DFT results

* rhombohedral HfNbCN (space group R3m), uniaxially strained by -1.5% along [0001]: PBEsol near-Fermi-level density of states (DOS, window half-width ≈ 0.2 eV) 0.325 states/eV per atom, avg. Fermi velocity v_F 6.866 10⁵ m/s, total energy per atom referenced to zero strain 3.039 meV atom⁻¹, uniaxial normal stress (compression negative) -5.769 GPa
* trigonal RhCo4Ni (space group P3m1), under 6 GPa: LDA near-Fermi-level density of states (DOS, window half-width ≈ 0.2 eV) 1.351 states/eV per atom, spin polarisation near the Fermi level -33.22 %, maximum local spin moment 1.625 Bohr magnetons